| compound | case | theory | remark | adsorption energy, negative when adsorption is favourable [eV] |
|---|---|---|---|---|
| bis(N,N'-diisopropylacetamidinato)manganese adsorbed on α-cristobalite SiO2(101) with 4.9 single silanols per nm² | coverage 0.61 per nm², intact | ωB97M-V//r2SCAN+rVV10 | the same calculation in r2SCAN+rVV10 missed its lab check; at best metastable, as a reacted form is lower in r2SCAN+rVV10 | -1.20 |